Simulation summary

GaAl3AsP2Sb in Cm was studied in optPBE-vdW, where its formation energy from the elements equals -0.45 eV atom⁻¹.
Within DFT (PBEsol), ordered NiAl₀.₅Ga₀.₅ in P4/mmm, no. 123 is found to have a formation energy from the elements of -0.55 eV atom⁻¹.
InGa₅Sb₆ in R3, no. 146 was studied in DFT (PBEsol), where its formation energy from the elements equals -0.10 eV atom⁻¹.
VRh₂Pt in P4/mmm, no. 123 was studied in DFT (PBEsol), where its formation energy from the elements equals -0.45 eV atom⁻¹.
TaWRe₂P₄ in Fmm2, no. 42 was studied in DFT (r2SCAN), where its formation energy from the elements equals -0.43 eV atom⁻¹.
Within MACE-MPA-0 (machine-learned potential), Ti₃Ga₅ in Pmmm, no. 47 is found to have a formation energy from the elements of -0.44 eV atom⁻¹.
Within hybrid DFT (HSE06), Cs4BeAs2 in R-3m is found to have a formation energy from the elements of -0.46 eV atom⁻¹.
Within MS-PBEl, Pb3HgSn2Te6 in Amm2 is found to have a formation energy from the elements of -0.26 eV atom⁻¹.
Within DFT-LDA, LiAlC₂O₆ in R-3, no. 148 is found to have a formation energy from the elements of -2.26 eV atom⁻¹.
ZnAlGaSe₃Te in P1, no. 1 was studied in DFT-LDA, where its formation energy from the elements equals -0.64 eV atom⁻¹.
GaAl₃As₃Bi in R3m, no. 160 was studied in PET-OMAD-S (machine-learned potential), where its formation energy from the elements equals -0.23 eV atom⁻¹.
Within DFT (r2SCAN), SrH₄O₂BrCl in Cm, no. 8 is found to have a formation energy from the elements of -1.58 eV atom⁻¹.
Within DFT (r2SCAN), BaPdSbO₆ in P312, no. 149 is found to have a formation energy from the elements of -1.47 eV atom⁻¹.
Sc₂S₃ in P2₁/m, no. 11 was studied in r2SCAN+D3(BJ)-ATM, where its formation energy from the elements equals -2.25 eV atom⁻¹. Experimentally, Sc2S3 (Fddd) has a formation enthalpy of -1171.5 kJ/mol (298 K).
Within DFT (PBEsol), Sc₂InAlGaN₅ in Cm, no. 8 is found to have a formation energy from the elements of -1.00 eV atom⁻¹.
Within vdW-DF, Cs₂RbGaF₆ in R-3, no. 148 is found to have a formation energy from the elements of -3.19 eV atom⁻¹.
Pb₃SnSTe₃ in R3m, no. 160 was studied in optB86b-vdW (remark: doubtful: it includes the strain energy of another functional's geometry), where its formation energy from the elements equals -0.44 eV atom⁻¹.
Within DFT (PBEsol), LuInSi₂O₇ in C2, no. 5 is found to have a formation energy from the elements of -2.82 eV atom⁻¹.
Within DFT (r2SCAN), LuGaB₂O₆ in R-3, no. 148 is found to have a formation energy from the elements of -2.86 eV atom⁻¹.
Within DFT (PBEsol), NaSr₂LaS₄ in P2/m, no. 10 is found to have a formation energy from the elements of -2.02 eV atom⁻¹.
Ca2SeH2 in P-3m1 was studied in RPA@r2SCAN, where its formation energy from the elements equals -1.25 eV atom⁻¹.
Li₂VI₃F in Immm, no. 71 was studied in DFT (PBEsol), where its formation energy from the elements equals -1.25 eV atom⁻¹.
Within DFT (r2SCAN), Ca₃BeN₂O in P4/mmm, no. 123 is found to have a formation energy from the elements of -1.76 eV atom⁻¹.
Within mBEEF, MgSc₂ZrO in P4/mmm, no. 123 is found to have a formation energy from the elements of -1.23 eV atom⁻¹.